Simulation summary

otherwise unpassivated AlAs(110) surface, reaction H* → H(g) (desorption of a radical) at a surface Al atom, a neighbouring As bears nothing, 1.36 nm² cell | r2SCAN+rVV10 | length of the Al-H bond before it breaks 1.58 Å